DFT results

A neutral nickel antisite on the titanium site in tetragonal Ti2WNi in P4/mmm, #123 (32-atom cell) was studied in DFT (r2SCAN), where its average DOS within approximately ±0.4 eV of the Fermi level equals 0.933 states/eV per atom.

Within r²SCAN+SOC, orthorhombic CaPdBi in Pnma, #62 is found to have an average DOS within approximately ±0.4 eV of the Fermi level of 0.443 states/eV per atom.

rhombohedral Sc4RuRh2Sn in R-3m, #166 was studied in hybrid DFT (HSE06), where its average DOS within approximately ±0.4 eV of the Fermi level equals 0.356 states/eV per atom.

Within r²SCAN+rVV10, a neutral nickel antisite on the gallium site in rhombohedral Sc4NiCu2Ga in R-3m, #166 (32-atom cell) is found to have an average DOS within approximately ±0.4 eV of the Fermi level of 0.638 states/eV per atom.

nine-layer rhombohedral BaRuO3 was studied in r²SCAN+SOC, where its average DOS within approximately ±0.4 eV of the Fermi level equals 0.580 states/eV per atom.

A neutral yttrium antisite on the indium site in trigonal Y3Pd2In3 in P31m, #157 (24-atom cell) was studied in hybrid DFT (HSE06), where its average DOS within approximately ±0.4 eV of the Fermi level equals 0.472 states/eV per atom.

A15 Mo3Ge was studied in DFT-LDA, where its average DOS within approximately ±0.4 eV of the Fermi level equals 0.513 states/eV per atom.

Within LDA+SOC, an indium substitutional on tin in tetragonal ordered Sn0.2Ge0.8 in I41/a, #88 (1 in 6) is found to have an average DOS within approximately ±0.4 eV of the Fermi level of 0.153 states/eV per atom.